Computed values

According to PET-MAD-S 1.6 (machine-learned potential), hexagonal TaB₂ (under uniaxial strain of +2.4% in the [112̄0] direction) (remark: without LO-TO splitting) has a highest zone-center phonon of 835 cm⁻¹.